yttrium lutetium nitride YLuN₂ [P3̄m1] by DFT (r2SCAN) => median energy of the optical transitions 4.091 eV
MgGeF₆ (magnesium hexafluorogermanate) [P3̄1c] by DFT (r2SCAN) => median energy of the optical transitions 16.12 eV
MgTe (magnesium telluride) [P6₃/mmc], pressure: 4 GPa by DFT (r2SCAN) => median energy of the optical transitions 5.571 eV
gold zinc tin sulfide Au₂ZnSnS₄ [I4̄2m], keeping the Ag₂ZnSnS₄ lattice by AK13 => median energy of the optical transitions 3.869 eV